Calculated properties

Calculations on the etch step (*O)3SiBr + HF(g) → (*O)3SiF + HBr(g) (HF replacing Br) on hydroxylated α-cristobalite SiO2(101) (4.9 OH/nm², single silanols) (1.63 nm² cell) with r²SCAN+rVV10 yield a Si-F distance at the transition state (a bond that the reaction forms) of 1.93 Å, a Br-H distance at the transition state (a bond that the reaction forms) of 1.85 Å, a F-H distance at the transition state (a bond that the reaction breaks) of 1.02 Å and a Si-Br distance at the transition state (a bond that the reaction breaks) of 2.70 Å. With r²SCAN+rVV10, we obtain for the etch step (*Ge)2(*GeF)SiF + HF(g) → (*Ge)2SiF2 + *GeHF (HF breaking the Si-Ge dimer bond; Ge in place of three of the site's Si neighbours) on Si(100)-(2×1), with one F on each dimer atom (1.18 nm² cell) a Si-F distance at the transition state (a bond that the reaction forms) of 1.94 Å, a Ge-H distance at the transition state (a bond that the reaction forms) of 2.14 Å, a F-H distance at the transition state (a bond that the reaction breaks) of 1.00 Å, a Si-Ge distance at the transition state (a bond that the reaction breaks) of 2.99 Å and a lower bound on the transition state's imaginary frequency of 316 cm-1.